Simulation summary

compound	system	method	remark	result
(111)-oriented germanium passivated with one hydrogen atom on each topmost atom	ordered monolayer of the alkyne C12H5F17 (Ge-H* + R-C≡CH → Ge-CH=CHR*, R = 1H,1H,2H,2H-perfluorodecyl), 2.89 molecules/nm², 2 per cell	optB88-vdW on rev-vdW-DF2 geometries	this kind of calculation missed its lab check; such changes were mostly too negative	work function shift relative to the uncoated surface, from the vacuum potential step in the absence of band bending 0.91 eV
m-zirconium(IV) oxide	Ge_Zr–Nb_Zr center, charge -2, spin 1/2, about C1 symmetry, nucleus: Ge with 3 O at 1.95 to 2.02 Å, part of the defect, 3.09 Å from the atom with the most spin	hybrid DFT (HSE06)	the isotropic part lacks core polarization	isotropic hyperfine coupling A_iso of the ⁷³Ge nucleus 4.40 MHz; uniaxial part (A∥ − A_iso)/2 of the Ge-73 hyperfine tensor -0.30 MHz
amorphous indium gallium oxide with an atomic In:Ga ratio of 1:1	metal with a share of the trapped electrons at interstitial H (charge -1; with two electrons trapped on metals)	r²SCAN ΔSCF	not checked against measurements; a learned potential made the glass; without the cell's charged background, about 0.2 eV higher per unit of positive charge; some sites may ionize in a larger cell; some sites aren't minima in HSE06; most sites include a lasting rearrangement of the glass; most sites are probably less stable than at charge +1	mean shift in In 3d core-electron binding energy (ΔCEBE) across 47 sites where the atom is indium, measured from that element's average in the defect-free film -0.44 eV; ΔEB(In 3d) relative to the In average in the defect-free film (minimum of 47 In sites) -1.00 eV; In 3d core-level shift (CLS) from the mean In 3d BE of the defect-free film, maximum across the 47 sites that are In 0.08 eV; ΔEB(In 3d) relative to the In average in the defect-free film (mean of the 8 sites coordinated to 3 O) -0.59 eV; ΔEB(In 3d) relative to the In average in the defect-free film (mean of the 26 sites coordinated to 4 O) -0.37 eV; ΔEB(In 3d) relative to the In average in the defect-free film (mean of the 11 sites coordinated to 5 O) -0.43 eV
α-cristobalite SiO2(101) with 4.9 single silanols per nm²	reaction O-Si(NMe2)3* + H2O → O-Si(NMe2)2(OH)* + HNMe2 (co-reactant's ligand exchange; following O-H* + Si(NMe2)4 → O-Si(NMe2)3* + HNMe2; the grafted Si is bonded to one O of the surface), 1.63 nm² cell	HSE06-D3(BJ)//r²SCAN+rVV10	not checked against measurements	E_ads before reaction (negative = bound) -0.70 eV; reaction energy with reactants and products at infinite separation -0.40 eV; final-state energy with the by-product desorbed, referenced to the isolated reactants (best site found) -0.58 eV; reaction energy ΔE from non-interacting reactants to adsorbed products, desorption not included -0.82 eV; desorption energy E_des of the gaseous product 0.42 eV